{"compound": "NiSn", "space_group": "P63/mmc", "method": "DFT-r2SCAN", "spin polarization P of the electric current (P < 0 for minority spin) [%]": 0.00, "lowest intraband plasma frequency over all polarization directions [eV]": 5.12, "maximum directional plasma frequency ωp,max [eV]": 7.77, "resistivity–MFP product [10⁻¹⁶ Ω m²]": 8.7, "resistivity times electron mean free path along the axis where the product is smallest [10⁻¹⁶ Ω m²]": 7.1, "ρ × λ (worst-case axis) [10⁻¹⁶ Ω m²]": 15.6}